According to r2SCAN, the (112) BeZnSn₂As₄ surface (No. 82) (remark: may be polar) has a γ_surf of 0.82 J m⁻².

According to r2SCAN, the (001) surface of FePtSb6 (C2/m) (no spin) (remark: may be polar) has a γ_surf of 0.89 J m⁻².

According to r2SCAN, the (001) surface of ThRu4Sb2As10 (C2/m) (remark: may be polar) has a γ_surf of 1.18 J m⁻².

At the r2SCAN+rVV10 level, the (210) SnSb₂ surface (No. 65) shows a γ_surf of 0.53 J m⁻².

According to r2SCAN, the (01-15) surface of Ti5Ga2C3 (R-3m) has a γ_surf of 2.20 J m⁻².

According to r2SCAN+rVV10, the (010) SrBe₂B surface (No. 12) (remark: perhaps lowered by a distortion) has a γ_surf of 0.71 J m⁻².

At the r2SCAN level, the (211) Ca₃Sc₄O₈ surface (No. 212) shows a γ_surf of 1.11 J m⁻².

At the r2SCAN level, the (510) SnGe₂N₂ surface (No. 36) shows a γ_surf of 1.13 J m⁻².